Simulation summary

| formula | symmetry | functional | remark | Ba$_2$ZrSnO$_6$–Sr$_2$ZrSnO$_6$ mixing energy (Fm$\bar{3}$m endmembers as reference) [meV/atom] |
|---|---|---|---|---|
| Ba1 O6 Sn1 Sr1 Zr1 | F$\bar{4}$3m | AM05 | doubtful: the cell and its end members may not have kept one structure | 3.610 |